Computed values

Q: What does PBEsol on r²SCAN+rVV10 geometries give for a t-ZrO2 (110) slab in vacuum (P42/nmc, 6 cation layers) (1×2 slab supercell, both faces clean, symmetry constraints on, (hkl) in the 3.6 × 3.6 × 5.2 Å setting) (remark: not checked against measurements; keeps its phase only while its symmetry is held)?
A: The surface energy (mean of both faces) is 1.7 J/m², the energy relative to the bulk monoclinic (P21/c) phase is 542.3 meV per cation and the magnitude of the difference between its faces' vacuum levels is 0.00 eV.

Q: What does HSE06 on r²SCAN+rVV10 geometries give for an m-Hf0.5Zr0.5O2 (111) slab in vacuum (P21/c, 3 cation layers) (alternate-plane Hf/Zr ordering, with in-plane lattice relaxation, areas of the bulk-truncated slab, bare surfaces) (remark: not checked against measurements)?
A: The surface energy (mean of both faces) is 1.2 J/m², the energy relative to the bulk monoclinic (P21/c) phase is 597.8 meV per cation and the magnitude of the difference between its faces' vacuum levels is 0.01 eV.